First-principles data

[r²SCAN] indium gallium zinc oxide (InGaZnO4) in P2/m, no. 10, substitutional nitrogen on the oxygen site complexed with a vacant indium site, row-ordered Ga/Zn, charge state +2, C1 symmetry: average distance between the defect N atom and 2 neighboring O atoms = 1.266 angstrom, net spin magnetic moment = 0 μ_B